{"compound": "rhombohedral BeTiO3", "space_group": "R-3c, no. 167", "method": "HSE", "computed band gap [eV]": 4.09}
{"compound": "orthorhombic ZrSb", "space_group": "Cmcm, no. 63", "method": "r²SCAN+rVV10", "computed band gap [eV]": 0.00}